Relaxed structures from a DFT study of B on Ga's site at the Sb core of the 90° Shockley partial in GaSb (F-43m)

They can include metastable forms and reference structures, such as a clean host or a free molecule. Learned potentials proposed many of the starting structures, and made any amorphous part.

The defect in the dipole's cell (BGa287Sb288), relaxed in r2SCAN:
576
Lattice="21.2393 -21.3152 0.0118 23.7565 21.3152 -0.032 0 0 17.3492" pbc="T T T"
Sb 22.122 -18.207 0.01
Ga 24.598 -17.311 0.01
Sb 24.49 -14.654 0.007
Sb 16.98 -14.631 0.009
Ga 19.489 -13.745 0.011
Ga 26.956 -13.721 0.002
Sb 11.881 -11.113 0.016
Sb 19.447 -11.084 0.009
Sb 26.92 -11.079 0
Ga 21.957 -10.204 0.005
Sb 29.423 -7.567 -0.005
Sb 21.985 -7.545 0.007
Ga 24.493 -6.655 0.003
Ga 31.913 -6.709 0.017
Ga 9.303 -6.627 0.015
Ga 16.982 -6.649 0
Sb 31.953 -4.061 0.012
Sb 9.21 -3.962 0.017
Sb 17.105 -3.987 -0.005
Sb 24.608 -3.995 0.005
Ga 4.142 -3.107 0.015
Ga 19.656 -3.107 0.003
Ga 27.118 -3.1 -0.002
Sb 20.014 -0.459 0.005
Ga 1.216 0.448 0.029
Ga 22.528 0.46 -0.011
Sb 22.857 3.107 0
Sb 38.377 3.084 0.009
Sb 15.519 3.234 0
Ga 33.132 3.796 0.022
Ga 25.383 4.011 0
Ga 40.868 4.03 -0.01
Ga 17.997 4.057 0.003
Sb 33.122 6.521 -0.005
Sb 18.066 6.69 0.006
Sb 25.501 6.668 0
Ga 28.025 7.542 0.002
Ga 35.627 7.503 -0.014
Ga 20.548 7.572 -0.001
Sb 13.123 10.183 -0.017
Sb 20.569 10.22 0.001
Sb 28.064 10.206 -0.002
Ga 15.607 11.046 0.03
Ga 23.057 11.112 -0.008
Ga 30.585 11.081 0.009
Sb 23.016 13.768 -0.013
Sb 30.556 13.754 -0.007
Ga 25.51 14.656 -0.014
Sb 25.401 17.313 -0.023
Ga 20.379 18.194 -0.028
Ga 34.44 -3.233 0.126
Sb 3.761 -0.451 0.096
Ga 8.597 0.426 0.078
Sb 15.579 13.682 0.073
Ga 14.952 0.673 0.342
Sb 34.923 -0.607 0.369
Ga 12.661 0.659 1.339
Sb 37.509 -0.605 1.864
Sb 13.228 -3.864 2.003
Sb 11.881 3.152 2.023
Sb 30.627 -11.098 2.145
Ga 13.173 -6.554 2.093
Ga 37.972 -3.206 2.14
Ga 15.859 -3.046 2.144
Sb 31.098 -0.505 2.125
Ga 26.279 0.463 2.108
Ga 42.472 0.47 2.111
Ga 7.032 4.052 2.12
Ga 14.29 4.147 2.134
Ga 9.418 7.589 2.096
Sb 21.635 17.297 2.138
Ga 24.107 18.196 2.14
Sb 23.744 20.853 2.144
Sb 18.394 -18.19 2.176
Ga 20.884 -17.293 2.18
Sb 20.754 -14.641 2.175
Sb 28.191 -14.624 2.153
Ga 15.663 -13.791 2.179
Ga 23.247 -13.757 2.173
Sb 15.654 -11.104 2.17
Sb 23.202 -11.101 2.171
Ga 33.127 -10.285 2.16
Ga 10.624 -10.175 2.188
Ga 18.179 -10.206 2.18
Ga 25.691 -10.204 2.172
Sb 33.11 -7.658 2.165
Sb 25.714 -7.552 2.171
Sb 10.634 -7.475 2.178
Sb 18.214 -7.533 2.187
Ga 20.742 -6.657 2.179
Ga 28.208 -6.676 2.163
Sb 5.452 -3.975 2.192
Sb 20.867 -3.993 2.186
Sb 28.301 -4.02 2.166
Ga 30.796 -3.163 2.187
Ga 23.394 -3.091 2.172
Ga 7.96 -3.026 2.229
Sb 16.416 -0.43 2.247
Sb 23.73 -0.441 2.159
Ga 18.909 0.448 2.207
Ga 5.076 0.453 2.247
Sb 4.597 3.098 2.168
Sb 19.151 3.105 2.175
Sb 26.644 3.107 2.155
Ga 36.953 3.872 2.163
Ga 21.647 4.005 2.173
Ga 29.219 3.964 2.162
Sb 29.301 6.636 2.162
Sb 36.89 6.575 2.155
Sb 21.763 6.661 2.168
Sb 14.352 6.757 2.169
Ga 31.86 7.456 2.182
Ga 16.847 7.562 2.177
Ga 24.262 7.563 2.168
Sb 16.853 10.195 2.191
Sb 24.302 10.223 2.165
Sb 31.878 10.164 2.166
Ga 19.323 11.105 2.166
Ga 26.809 11.112 2.164
Sb 19.275 13.756 2.158
Sb 26.784 13.775 2.158
Ga 21.753 14.644 2.155
Ga 29.295 14.673 2.164
Ga 35.569 -6.769 2.257
Sb 35.531 -4.127 2.338
Sb 34.315 3.005 2.296
Sb 7.668 -0.362 2.414
Ga 33.569 0.439 2.469
Sb 12.67 -0.382 3.873
Ga 12.079 -2.978 4.226
Sb 41.202 -0.458 4.229
Ga 38.62 0.457 4.165
Ga 10.675 4.105 4.221
Sb 22.131 -18.204 4.346
Ga 24.607 -17.307 4.35
Sb 24.483 -14.657 4.342
Sb 16.974 -14.649 4.341
Ga 19.486 -13.76 4.342
Ga 26.961 -13.769 4.336
Sb 19.45 -11.099 4.342
Sb 26.908 -11.123 4.336
Ga 29.389 -10.253 4.32
Ga 14.396 -10.159 4.329
Ga 21.959 -10.215 4.34
Sb 21.991 -7.555 4.34
Sb 29.38 -7.621 4.331
Sb 14.412 -7.465 4.303
Ga 31.878 -6.848 4.335
Ga 24.493 -6.655 4.338
Sb 31.883 -4.232 4.332
Sb 24.612 -3.999 4.335
Sb 39.189 -4.041 4.334
Ga 4.108 -3.123 4.347
Ga 27.117 -3.106 4.332
Sb 3.743 -0.463 4.345
Sb 27.398 -0.453 4.311
Ga 29.89 0.444 4.258
Ga 1.23 0.456 4.315
Sb 15.439 3.101 4.278
Sb 22.875 3.11 4.338
Sb 38.323 3.102 4.318
Sb 8.207 3.225 4.323
Ga 17.925 3.986 4.338
Ga 25.403 4.007 4.329
Ga 40.847 4.007 4.304
Sb 18.035 6.641 4.344
Sb 10.657 6.734 4.25
Sb 25.519 6.671 4.33
Ga 20.522 7.541 4.334
Ga 35.633 7.507 4.335
Ga 13.128 7.602 4.336
Ga 28.045 7.557 4.329
Sb 13.116 10.225 4.341
Sb 20.554 10.195 4.329
Sb 28.089 10.23 4.327
Ga 23.042 11.097 4.333
Ga 30.619 11.121 4.327
Sb 23.003 13.753 4.325
Sb 30.622 13.816 4.323
Ga 18.037 14.623 4.333
Ga 25.495 14.64 4.322
Sb 25.376 17.296 4.311
Ga 20.391 18.209 4.302
Sb 11.884 -11.109 4.353
Ga 16.96 -6.607 4.354
Ga 9.387 -6.506 4.355
Sb 17.049 -3.934 4.365
Sb 9.41 -3.794 4.358
Ga 19.625 -3.083 4.352
Sb 19.998 -0.437 4.429
Ga 15.155 0.428 4.394
Ga 22.55 0.458 4.371
Sb 30.444 3.06 4.361
Sb 33.101 6.578 4.403
Ga 15.611 11.054 4.358
Sb 15.586 13.687 4.389
Ga 34.289 -3.276 4.532
Ga 33.066 3.882 4.469
Ga 8.784 0.656 4.69
Sb 33.832 -0.678 4.99
Ga 11.068 0.646 5.694
Sb 31.2 -0.662 6.263
Sb 37.664 -0.496 6.42
Ga 42.479 0.459 6.408
Sb 11.82 3.137 6.37
Ga 9.429 7.573 6.44
Sb 18.364 -18.201 6.509
Ga 20.863 -17.308 6.514
Sb 20.744 -14.651 6.515
Sb 28.189 -14.616 6.521
Ga 23.24 -13.767 6.514
Ga 15.709 -13.741 6.509
Sb 15.678 -11.071 6.494
Sb 23.193 -11.11 6.512
Sb 30.631 -11.105 6.487
Ga 10.625 -10.17 6.522
Ga 18.2 -10.195 6.508
Ga 25.683 -10.218 6.503
Ga 33.116 -10.249 6.522
Sb 25.701 -7.567 6.508
Sb 33.107 -7.622 6.531
Sb 10.634 -7.475 6.522
Sb 18.234 -7.532 6.504
Ga 20.758 -6.655 6.508
Ga 28.194 -6.705 6.502
Ga 13.17 -6.554 6.493
Sb 28.264 -4.06 6.506
Sb 5.423 -4.013 6.507
Sb 20.885 -3.997 6.505
Sb 13.217 -3.862 6.483
Ga 30.755 -3.259 6.48
Ga 37.956 -3.158 6.501
Ga 7.917 -3.054 6.506
Ga 23.413 -3.096 6.508
Sb 23.773 -0.449 6.526
Ga 26.288 0.476 6.51
Sb 4.597 3.11 6.508
Sb 19.13 3.094 6.51
Sb 26.628 3.121 6.51
Ga 14.305 4.005 6.463
Ga 21.641 3.995 6.503
Ga 29.181 3.999 6.504
Ga 37.041 3.991 6.524
Ga 7.043 4.064 6.52
Sb 14.329 6.656 6.484
Sb 21.757 6.658 6.504
Sb 29.287 6.663 6.51
Sb 36.955 6.659 6.501
Ga 16.812 7.537 6.508
Ga 24.263 7.549 6.5
Ga 31.826 7.533 6.541
Sb 16.834 10.183 6.526
Sb 24.299 10.21 6.499
Sb 31.865 10.214 6.515
Ga 19.318 11.072 6.497
Ga 26.807 11.093 6.498
Sb 19.285 13.719 6.487
Sb 26.77 13.756 6.491
Ga 21.752 14.648 6.49
Ga 29.281 14.639 6.489
Sb 21.641 17.306 6.477
Ga 24.116 18.206 6.479
Sb 23.787 20.868 6.455
Ga 35.591 -6.791 6.576
Sb 35.561 -4.161 6.643
Ga 15.812 -3.005 6.557
Sb 7.325 -0.438 6.613
Ga 4.841 0.446 6.555
Ga 18.682 0.452 6.587
Sb 34.526 3.055 6.639
Sb 16.077 -0.345 6.741
Ga 35.232 0.48 6.923
Sb 11.066 -0.415 8.204
Ga 38.905 0.449 8.536
Sb 14.447 -7.515 8.639
Sb 39.2 -4.095 8.645
Ga 11.708 -3.008 8.553
Sb 27.595 -0.456 8.612
Sb 41.381 -0.463 8.62
Ga 30.199 0.443 8.575
Sb 30.49 3.089 8.647
Ga 10.688 4.085 8.557
Sb 10.648 6.713 8.608
Ga 13.131 7.558 8.649
Sb 22.121 -18.208 8.684
Ga 24.597 -17.312 8.684
Sb 24.49 -14.654 8.682
Sb 16.98 -14.633 8.683
Ga 19.49 -13.747 8.686
Ga 26.957 -13.72 8.677
Sb 11.884 -11.097 8.695
Sb 19.449 -11.084 8.684
Sb 26.921 -11.078 8.675
Ga 14.408 -10.193 8.667
Ga 21.959 -10.203 8.681
Ga 29.413 -10.208 8.655
Sb 29.427 -7.563 8.671
Sb 21.99 -7.543 8.684
Ga 24.498 -6.651 8.68
Ga 31.917 -6.698 8.692
Ga 9.302 -6.627 8.692
Ga 16.986 -6.644 8.676
Sb 9.208 -3.962 8.692
Sb 17.108 -3.983 8.67
Sb 24.622 -3.99 8.681
Sb 31.968 -4.048 8.693
Ga 4.138 -3.109 8.69
Ga 19.659 -3.104 8.678
Ga 27.135 -3.092 8.675
Sb 20.021 -0.457 8.681
Ga 1.205 0.445 8.712
Ga 22.538 0.461 8.666
Sb 8.27 3.105 8.658
Sb 22.862 3.109 8.677
Sb 38.357 3.072 8.675
Sb 15.519 3.234 8.674
Ga 25.389 4.01 8.679
Ga 40.852 4.023 8.66
Ga 17.996 4.06 8.674
Sb 33.108 6.594 8.702
Sb 18.065 6.694 8.675
Sb 25.504 6.668 8.677
Ga 28.029 7.541 8.683
Ga 35.634 7.525 8.668
Ga 20.547 7.577 8.673
Sb 13.123 10.187 8.659
Sb 20.566 10.227 8.675
Sb 28.064 10.205 8.676
Ga 15.604 11.057 8.7
Ga 23.055 11.114 8.666
Ga 30.587 11.078 8.694
Sb 15.575 13.696 8.741
Sb 23.012 13.771 8.663
Sb 30.556 13.752 8.672
Ga 18.048 14.581 8.655
Ga 25.507 14.657 8.661
Sb 25.394 17.315 8.654
Ga 20.395 18.187 8.653
Sb 3.754 -0.453 8.773
Ga 8.593 0.426 8.752
Ga 33.087 3.902 8.754
Ga 34.466 -3.252 8.865
Ga 14.949 0.674 9.016
Sb 34.978 -0.674 9.371
Ga 12.659 0.659 10.013
Sb 37.617 -0.652 10.566
Sb 13.227 -3.864 10.678
Sb 11.88 3.152 10.697
Sb 18.391 -18.191 10.849
Sb 28.192 -14.623 10.827
Ga 23.248 -13.756 10.848
Sb 15.655 -11.104 10.845
Sb 23.204 -11.1 10.846
Sb 30.628 -11.096 10.82
Ga 33.126 -10.28 10.837
Ga 25.694 -10.201 10.847
Sb 33.112 -7.652 10.842
Sb 25.72 -7.549 10.847
Ga 28.215 -6.669 10.839
Ga 13.173 -6.554 10.77
Sb 28.314 -4.013 10.845
Ga 37.999 -3.264 10.833
Ga 23.398 -3.089 10.844
Ga 15.858 -3.046 10.817
Sb 31.166 -0.499 10.849
Sb 23.749 -0.44 10.832
Ga 26.309 0.459 10.781
Ga 42.471 0.469 10.832
Sb 4.597 3.099 10.842
Sb 19.15 3.107 10.847
Sb 26.652 3.106 10.837
Ga 36.949 3.87 10.839
Ga 21.646 4.007 10.846
Ga 7.032 4.053 10.795
Ga 14.29 4.147 10.808
Sb 29.304 6.632 10.845
Sb 36.892 6.574 10.829
Sb 21.761 6.664 10.842
Sb 14.352 6.757 10.843
Ga 9.418 7.59 10.771
Ga 16.847 7.561 10.847
Ga 24.261 7.565 10.843
Sb 24.3 10.224 10.839
Ga 19.323 11.104 10.848
Ga 26.807 11.113 10.84
Sb 26.782 13.776 10.834
Ga 21.753 14.643 10.835
Ga 29.293 14.674 10.841
Sb 21.634 17.296 10.828
Ga 24.106 18.196 10.824
Sb 23.744 20.853 10.841
Ga 20.882 -17.294 10.854
Sb 20.754 -14.641 10.851
Ga 15.663 -13.791 10.852
Ga 10.624 -10.174 10.871
Ga 18.18 -10.205 10.855
Sb 10.634 -7.474 10.855
Sb 18.215 -7.533 10.862
Ga 20.744 -6.655 10.853
Sb 5.45 -3.975 10.868
Sb 20.87 -3.992 10.86
Ga 30.809 -3.15 10.869
Ga 7.958 -3.026 10.904
Sb 16.415 -0.43 10.918
Ga 18.907 0.45 10.878
Ga 5.074 0.453 10.923
Ga 29.228 3.958 10.851
Ga 31.859 7.463 10.902
Sb 16.853 10.193 10.857
Sb 31.877 10.169 10.864
Sb 19.275 13.754 10.851
Ga 35.582 -6.796 10.953
Sb 34.319 3.005 10.976
Sb 35.553 -4.161 11.064
Sb 7.666 -0.363 11.089
Ga 33.623 0.44 11.375
Sb 12.67 -0.382 12.546
Ga 12.079 -2.977 12.901
Sb 41.159 -0.458 12.941
Ga 38.557 0.453 12.88
Ga 10.674 4.103 12.895
Sb 10.656 6.732 12.924
Sb 22.133 -18.202 13.021
Ga 24.609 -17.304 13.024
Sb 16.973 -14.651 13.015
Sb 24.487 -14.654 13.017
Ga 19.485 -13.76 13.018
Ga 26.965 -13.763 13.011
Sb 11.883 -11.123 13.031
Sb 19.449 -11.1 13.016
Sb 26.914 -11.115 13.01
Ga 14.393 -10.167 13.005
Ga 21.958 -10.215 13.015
Ga 29.396 -10.241 12.995
Sb 21.991 -7.556 13.015
Sb 29.396 -7.604 13.007
Sb 14.41 -7.471 12.978
Ga 31.896 -6.819 13.012
Ga 24.493 -6.656 13.012
Ga 16.957 -6.61 13.028
Ga 9.387 -6.505 13.032
Sb 31.905 -4.193 13.017
Sb 24.611 -3.999 13.009
Sb 17.047 -3.936 13.038
Sb 9.41 -3.793 13.033
Ga 4.108 -3.122 13.024
Ga 19.622 -3.083 13.024
Ga 27.115 -3.107 13.006
Sb 3.747 -0.462 13.025
Sb 27.411 -0.457 12.995
Ga 29.907 0.439 12.955
Ga 1.237 0.458 13.002
Ga 22.545 0.458 13.034
Sb 30.466 3.048 13.049
Sb 15.438 3.1 12.952
Sb 22.872 3.109 13.01
Sb 38.333 3.104 12.985
Sb 8.207 3.224 12.997
Ga 17.924 3.986 13.01
Ga 25.401 4.007 13.003
Ga 40.855 4.009 12.976
Sb 18.034 6.641 13.016
Sb 25.517 6.671 13.004
Ga 20.521 7.539 13.01
Ga 35.628 7.488 13.015
Ga 13.128 7.598 13.01
Ga 28.043 7.555 13.007
Sb 13.118 10.221 13.015
Sb 20.554 10.193 13.008
Sb 28.088 10.229 13.003
Ga 15.62 11.027 13.035
Ga 23.041 11.096 13.009
Ga 30.615 11.129 13.014
Sb 23.003 13.753 13.003
Sb 30.621 13.821 13.002
Ga 18.037 14.629 13.031
Ga 25.495 14.64 12.999
Sb 25.377 17.296 12.991
Ga 20.386 18.212 12.992
Sb 39.182 -4.03 13.055
Sb 19.994 -0.437 13.098
Ga 15.155 0.428 13.067
Sb 33.115 6.518 13.107
Sb 15.602 13.652 13.07
Ga 33.126 3.788 13.214
Ga 34.316 -3.244 13.257
Ga 8.786 0.656 13.363
Sb 33.912 -0.628 13.931
Ga 11.07 0.646 14.368
Sb 31.192 -0.647 14.996
Sb 11.82 3.136 15.044
Sb 37.411 -0.392 15.114
Ga 42.471 0.461 15.088
Ga 14.305 4.003 15.137
Ga 9.428 7.569 15.114
Sb 23.781 20.869 15.134
Sb 18.368 -18.198 15.183
Ga 20.865 -17.305 15.188
Sb 20.745 -14.649 15.19
Sb 28.188 -14.617 15.195
Ga 15.688 -13.772 15.183
Ga 23.241 -13.766 15.188
Sb 15.666 -11.094 15.168
Sb 23.194 -11.109 15.187
Sb 30.628 -11.109 15.161
Ga 33.113 -10.259 15.195
Ga 10.624 -10.177 15.195
Ga 18.189 -10.207 15.182
Ga 25.684 -10.216 15.177
Sb 25.702 -7.566 15.181
Sb 33.102 -7.634 15.206
Sb 10.633 -7.479 15.196
Sb 18.226 -7.542 15.178
Ga 35.596 -6.847 15.25
Ga 20.751 -6.66 15.181
Ga 28.195 -6.702 15.176
Ga 13.168 -6.557 15.167
Sb 28.258 -4.058 15.181
Sb 5.425 -4.01 15.182
Sb 20.878 -4.001 15.177
Sb 13.216 -3.865 15.157
Ga 30.745 -3.249 15.162
Ga 7.92 -3.054 15.18
Ga 23.405 -3.099 15.179
Ga 37.888 -3.082 15.183
Ga 15.811 -3.006 15.23
Sb 23.754 -0.451 15.192
Ga 4.85 0.448 15.23
Ga 26.261 0.479 15.171
Sb 4.597 3.111 15.183
Sb 19.127 3.094 15.183
Sb 26.626 3.121 15.182
Ga 37.04 3.924 15.202
Ga 21.638 3.992 15.175
Ga 29.183 3.995 15.177
Ga 7.043 4.063 15.194
Sb 36.933 6.603 15.175
Sb 14.33 6.653 15.158
Sb 21.755 6.653 15.178
Sb 29.288 6.659 15.183
Ga 16.815 7.527 15.186
Ga 24.259 7.548 15.173
Ga 31.834 7.515 15.215
Sb 16.839 10.17 15.207
Sb 24.298 10.208 15.173
Sb 31.866 10.202 15.189
Ga 19.318 11.071 15.177
Ga 26.805 11.093 15.172
Sb 19.287 13.72 15.174
Sb 26.772 13.755 15.165
Ga 21.754 14.649 15.169
Ga 29.28 14.645 15.164
Sb 21.642 17.307 15.159
Ga 24.116 18.207 15.158
Sb 35.563 -4.225 15.322
Sb 7.331 -0.438 15.287
Ga 18.68 0.452 15.259
Sb 34.636 2.722 15.347
Sb 16.075 -0.347 15.414
B 35.22 0.383 15.564
Sb 11.07 -0.414 16.879
Ga 11.71 -3.008 17.227
Ga 30.107 0.449 17.243
Ga 38.826 0.452 17.195
Ga 10.688 4.084 17.232
Ga 14.403 -10.202 17.34
Ga 29.411 -10.212 17.329
Sb 14.444 -7.523 17.313
Sb 39.171 -4.055 17.305
Sb 27.534 -0.459 17.281
Sb 41.32 -0.46 17.269
Sb 8.27 3.105 17.333
Sb 30.489 3.078 17.317
Sb 10.649 6.712 17.282
Ga 13.132 7.555 17.323
Ga 18.034 14.611 17.323
